Calculated properties

| compound | symmetry | functional | remark | mean Fermi velocity [10⁵ m/s] |
|---|---|---|---|---|
| rhombohedral TlBi | R-3m, No. 166 | DFT-r2SCAN | doubtful | 10.41 |
| rhombohedral PdAu | R-3m, No. 166 | DFT-PBE | - | 5.093 |